We ran GGA-PBEsol on PdIn2F5 (P4/mmm) and found that its n(193 nm) is 1.325 and its k (193 nm) is 1.535.
We ran GGA-PBEsol on CdHfF6 (P4/mmm) (-2.25% biaxial strain in the (001) plane) and found that its n(193 nm) is 1.595 and its k (193 nm) is 0.215.
When Zr4Au4AlGa3 (P-43m) (+3% uniaxial strain along [001]) is calculated with HSE06 hybrid DFT (remark: doubtful: two programs disagree under PBEsol), the n(193 nm) is 1.473.
When Cd5Se4Te (I4/mmm, tetragonal) is calculated with TPSS (remark: doubtful), the n(193 nm) is 1.240.
When Sr3GeO (Pnma, orthorhombic) is calculated with r2SCAN meta-GGA, the n(193 nm) is 1.230 and the k (193 nm) is 1.283.
When Fr2PtF5 (P4/mmm, tetragonal) is calculated with GGA-PBEsol, the n(193 nm) is 2.673 and the k (193 nm) is 0.611.
When Ta5AgIn4 (P4/mmm, tetragonal) (at 4 GPa) is calculated with GGA-PBEsol, the n(193 nm) is 1.963 and the k (193 nm) is 2.623.
We ran GGA-PBEsol on LiBa4Nb3O12 (Im-3m, cubic) and found that its n(193 nm) is 2.059, its k (193 nm) is 0.528, its mean long-wavelength refractive index is 2.300 and its optical birefringence (extraordinary minus ordinary) is 0.000.
When Pt3AgIn2 (P4/mmm, tetragonal) is calculated with WC, the n(193 nm) is 1.692 and the k (193 nm) is 2.220.
When Fe2Co3Ge (P-3m1, trigonal) is calculated with r2SCAN meta-GGA, the n(193 nm) is 1.887.
We ran HSE06+D3(BJ) on Sb4S2Se3Te (Pm, monoclinic) (remark: doubtful) and found that its n(193 nm) is 0.911.
We ran mBEEF on LaBiS (P4/nmm, tetragonal) and found that its n(193 nm) is 1.627 and its k (193 nm) is 2.122.
When Mn3TeO6 (R-3, rhombohedral) is calculated with r2SCAN meta-GGA, the n(193 nm) is 2.457 and the k (193 nm) is 0.726.
When NiAu2 (Cmcm, orthorhombic) is calculated with r2SCAN meta-GGA (remark: doubtful: two programs disagree under PBEsol), the n(193 nm) is 1.466.
When K2MgCl2I2 (I4/mmm, tetragonal) is calculated with DFT-LDA, the n(193 nm) is 2.432, the k (193 nm) is 1.554, the mean long-wavelength refractive index is 1.835 and the optical birefringence (extraordinary minus ordinary) is 0.054.
We ran r2SCAN meta-GGA on rhombohedral V2O3 and found that its n(193 nm) is 2.685.
We ran GGA-PBEsol on KRuF6 (R-3, rhombohedral) (remark: doubtful) and found that its n(193 nm) is 2.103 and its k (193 nm) is 0.392.
We ran v2-sregTM on NbWS4 (P2/m) and found that its n(193 nm) is 2.175 and its k (193 nm) is 2.303.
When Li2TlAsS4 (I-42m, tetragonal) is calculated with GGA-PBEsol, the n(193 nm) is 1.682, the k (193 nm) is 2.040 and the mean long-wavelength refractive index is 2.601.
We ran r2SCAN meta-GGA on TaCu5 (P-62m, hexagonal) (remark: doubtful: two programs disagree under PBEsol) and found that its n(193 nm) is 1.026.
We ran r2SCAN meta-GGA on PdHg2Zn2 (R-3m, rhombohedral) (remark: doubtful: two programs disagree under PBEsol) and found that its n(193 nm) is 0.640 and its k (193 nm) is 1.658.
When RbMgIrCl6 (P312, trigonal) is calculated with GGA-PBEsol, the n(193 nm) is 1.693, the k (193 nm) is 0.932, the mean long-wavelength refractive index is 1.749 and the optical birefringence (extraordinary minus ordinary) is -0.172.
We ran GGA-PBEsol on HfPd4Sn3 (R-3m, rhombohedral) (remark: doubtful: two programs disagree under PBEsol) and found that its n(193 nm) is 1.337.
We ran GGA-PBEsol on Cs4BiAsO5 (Cm, monoclinic) and found that its n(193 nm) is 1.817, its k (193 nm) is 0.852 and its mean long-wavelength refractive index is 1.860.